Computed values

SiCl4* → SiCl3* + Cl* on Mo(110)
functional: optB88-vdW//rev-vdW-DF2
remark: the same calculation in rev-vdW-DF2 missed its lab check; the saddle is mainly another motion than the bond's breaking; further bonds break past the saddle
forward activation barrier from the adsorbed reactant: 0.07 eV
apparent activation energy relative to the gas-phase reactant: -0.63 eV

reaction RuCp(CO)* → Ru(CO)* + (Cp)* on Ru(0001)
functional: optB88-vdW//rev-vdW-DF2
remark: the same calculation in rev-vdW-DF2 missed its lab check; close to its periodic image, so may depend on the cell's size; DFT didn't follow the whole path
forward activation barrier from the adsorbed reactant: 0.77 eV